{"formula": "Al1 B1 Ba1 O4", "sg": "Cm", "xc": "r²SCAN + spin-orbit coupling", "hole-band spin splitting [meV]": 0.00, "CB spin splitting [meV]": 0.00}
{"formula": "Cl6 Pa1 Rb1", "sg": "R-3m", "xc": "r²SCAN + spin-orbit coupling", "hole-band spin splitting [meV]": 0.00, "valence-band spin-splitting coefficient α [eV Å]": 0.00, "CB spin splitting [meV]": 0.00, "linear spin-splitting coefficient of the conduction band [eV Å]": 0.00}
{"formula": "ordered BaSr1.5Ca0.5MgSi2O8", "sg": "P3m1", "xc": "r²SCAN + spin-orbit coupling", "hole-band spin splitting [meV]": 2, "CB spin splitting [meV]": 0.00}
{"formula": "Ir1 S1 Sb1", "sg": "Pbca", "xc": "r²SCAN + spin-orbit coupling", "hole-band spin splitting [meV]": 0.00, "valence-band spin-splitting coefficient α [eV Å]": 0.00, "CB spin splitting [meV]": 0.00, "linear spin-splitting coefficient of the conduction band [eV Å]": 0.00}